Computed values

Q: What does DFT-PBEsol give for Cs<sub>8</sub>N<sub>2</sub>BrCl (F-43m, No. 216)?
A: The formation energy is -0.20 eV per atom.

Q: What does MACE-MPA-0+D3(BJ) (machine-learned potential) give for NaSbTeSe (P2/m)?
A: The formation energy is -0.56 eV per atom.

Task: estimate the RPBE result for the (111) surface of antifluorite Be2B (Fm-3m) (15.8 Å film) (remark: doubtful: it includes the strain energy of another functional's geometry).
Answer: surface energy 2.21 J/m²

Q: What does HSE06@PBE give for the Ga<sub>2</sub>PAs(11-20) surface (P3m1, No. 156) (t<sub>film</sub> = 5.9 Å)?
A: The calculated smallest direct gap is 2.079 eV.
When GaP0.5As0.5 (alloy, F-43m) is measured, the smallest direct gap is 2.04 eV (polycrystal, 1e+17 carriers per cm³, 300 K, electroreflectance).

Q: What does DFT-PBE give for neutral v<sub>N</sub> in hexagonal gallium nitride ((0001) biaxial strain ε = +2%, 36-atom cell, Ga-rich limit) (remark: doubtful: it includes the strain energy of another functional's geometry)?
A: The formation energy is 2.63 eV.

Task: estimate the DFT-PBEsol result for Ga<sub>Si</sub> (site 1 of 4) in TiNbSi<sub>4</sub> (Pmma, No. 51) (Ga doping level: 12.5%).
Answer: lattice constant a 3.608 Å, lattice constant b 3.539 Å, lattice constant c 13.56 Å, mean distance from the doped site to its 12 nearest neighbours 2.755 Å and change in volume per atom 1.034 %

Task: estimate the PET-OMAD-S+D3(BJ) (machine-learned potential) result for a sheet of antimony sulfide (Pnma, No. 62) (number of layers: 2).
Answer: cleavage energy 0.86 J/m²

Task: estimate the DFT (LDA) result for Al<sub>Cd</sub> (next to 4 S) in Cd<sub>2</sub>Zn<sub>2</sub>S<sub>3</sub>Se (Cm, No. 8) (site fraction 1/8).
Answer: calculated widest gap near the Fermi level 1.103 eV and calculated gap between filled and empty levels 0.000 eV